Calculated properties

[r2SCAN+rVV10] amorphous Y2O3 (remark: a learned potential made the glass): density = 5.17 g/cm³
[r2SCAN+rVV10] Mg-Ta co-doped wurtzite GaN with 8.33% Mg and 4.17% Ta on the cation sites, cell and ions relaxed to zero stress, single Ga42Mg4Ta2N48 SQS cell: density = 6.089 g/cm³, effective polar phonon frequency (perpendicular to c) = 545 cm-1, effective polar phonon frequency (along c) = 520 cm-1
[r2SCAN+rVV10] Be-Ge co-doped wurtzite AlN with 8.33% Be and 8.33% Ge on the cation sites, cell and ions relaxed to zero stress, single Al40Be4Ge4N48 SQS cell: density = 3.520 g/cm³, effective polar phonon frequency (perpendicular to c) = 654 cm-1, effective polar phonon frequency (along c) = 602 cm-1
[r2SCAN+rVV10] t-phase ZrO2 (space group P42/nmc) with 3.12 cation% Ca and 3.12 cation% Mo, cell and ions relaxed to zero stress, single Zr30CaMoO64 SQS cell: density = 5.992 g/cm³, effective polar phonon frequency = 229 cm-1
[r2SCAN+rVV10] wurtzite AlN with Ca on 8.33% of the cation sites and Zr on 8.33% of the cation sites, (0001) film at -2% biaxial strain, one quasi-random Al40Ca4Zr4N48 cell: density = 3.593 g/cm³, effective polar phonon frequency (perpendicular to c) = 632 cm-1, effective polar phonon frequency (along c) = 561 cm-1
[rev-vdW-DF2] Mo2Cl10(s), molecular solid crystallizing in P-1, primitive cell containing 1 formula unit (remark: the crystal has an imaginary mode; the crystal's electronic state is unsure): density = 3.054 g/cm³
[r2SCAN+rVV10] wurtzite AlN alloyed with Sc at 27.1% of the cation sites, (0001) film, εxx = εyy = 0%, single SQS cell (Al35Sc13N48): density = 3.369 g/cm³, effective polar phonon frequency (perpendicular to c) = 624 cm-1, effective polar phonon frequency (along c) = 516 cm-1
[r2SCAN+rVV10] polar orthorhombic (Pca21) HfO2 with Be on 3.12% of the cation sites and compensating vacancies on 1.56% of the O sites, (001) film at 0% biaxial strain, one quasi-random Hf31BeO63 cell: density = 10.260 g/cm³, effective polar phonon frequency = 309 cm-1
[PBEsol] Cr3Si (Pm-3n), chemical (antisite) disorder, LRO parameter 0.75, ordered = 1, random = 0: density = 6.82 g/cm³, volume change from the perfect crystal with as many sites (uncertain by 0.5 points or more) = 1.1 %
[r2SCAN+rVV10] Na-In co-doped wurtzite ZnO with 4.17% Na and 4.17% In on the cation sites, cell and ions relaxed to zero stress, single Zn44Na2In2O48 SQS cell: density = 5.673 g/cm³, effective polar phonon frequency (perpendicular to c) = 398 cm-1, effective polar phonon frequency (along c) = 368 cm-1
[rev-vdW-DF2] solid In(C13H20N2O2)Cl (C13H20N2O2 has SMILES CC([O-])=CC(C)=NCCCN=C(C)C=C(C)[O-]), molecular crystal, SG P-1, 4 f.u./primitive cell: density = 1.711 g/cm³
[r2SCAN+rVV10] tetragonal (P42/nmc) ZrO2 with Gd on 6.25% of the cation sites, Sc on 6.25% of the cation sites and compensating vacancies on 3.12% of the O sites, stress-free, one quasi-random Zr28Gd2Sc2O62 cell: density = 6.092 g/cm³, effective polar phonon frequency = 248 cm-1